Simulation summary

TiTaWVC2 (Pm), 1 + 1 superlattice by PET-MAD-S 1.6 (machine-learned potential) → elastic Debye temperature 449.2 K